With DFT (PBE), we obtain for orthorhombic B$_{2}$O$_{5}$SrZn (space group Ima2, orthorhombic) a volume per atom of 12.2 Å^3/atom.